First-principles data

With r2SCAN, we obtain for Ca2Pb3O8 in C2/m (remark: doubtful) a reciprocal of the direction-averaged inverse hole effective mass of 3.813 m_0. With PBEsol, we obtain for NaHCl2 in Pnnm (uniaxial strain ∥ [010]: +4.5%) a reciprocal of the direction-averaged inverse hole effective mass of 1.311 m_0, a strain energy per atom of 2.316 meV/atom and a uniaxial stress (tension positive) of 0.837 GPa. Calculations on ZrSn2S6 in P-31m (P-31m chemical order, 33% hetero-pairs) with EV93 yield a reciprocal of the direction-averaged inverse hole effective mass of 1.229 m_0. Calculations on Pb2ScBiO6 in R-3 with PBEsol (remark: doubtful) yield a reciprocal of the direction-averaged inverse hole effective mass of 1.453 m_0. Calculations on BaTeWO6 in P3 with r2SCAN (remark: doubtful: two programs disagree under PBEsol) yield a reciprocal of the direction-averaged inverse hole effective mass of 6.374 m_0. Calculations on La2ScAlO6 in C2/m with SCAN yield a reciprocal of the direction-averaged inverse hole effective mass of 1.462 m_0. Calculations on C24H22N2O4 in P-1 with rVV10 yield a reciprocal of the direction-averaged inverse hole effective mass of 3.168 m_0. With LDA, we obtain for BaVSbO6 in P312 a reciprocal of the direction-averaged inverse hole effective mass of 1.944 m_0. With r2SCAN, we obtain for LiLa2FeO6 in R-3 (uniaxial strain ∥ [0001]: +1.5%) (remark: not the ground state; doubtful) a reciprocal of the direction-averaged inverse hole effective mass of 2.726 m_0. Calculations on Ca2AlTaO6 in Fm-3m with PBEsol (remark: doubtful) yield a reciprocal of the direction-averaged inverse hole effective mass of 1.116 m_0. With BLYP+D3, we obtain for CClN in I4mm (remark: doubtful: it relaxed to a cell whose proportions differ from the given one's by over 8%) a reciprocal of the direction-averaged inverse hole effective mass of 1.512 m_0. Calculations on SiCl4 in I-43m (at p = 0.5 GPa) with rVV10 yield a reciprocal of the direction-averaged inverse hole effective mass of 1.745 m_0. With r2SCAN, we obtain for C6H17BiN2O5 in P-1 (remark: doubtful) a reciprocal of the direction-averaged inverse hole effective mass of 7.100 m_0. Calculations on Na2BeGeSb2 in P3m1 with SCAN yield a reciprocal of the direction-averaged inverse hole effective mass of 0.162 m_0. Calculations on CsKPdSi2 in P-6m2 with LDA (remark: doubtful) yield a reciprocal of the direction-averaged inverse hole effective mass of 0.693 m_0. Calculations on Ga5Al3N8 in Amm2 with r2SCAN yield a reciprocal of the direction-averaged inverse hole effective mass of 0.573 m_0.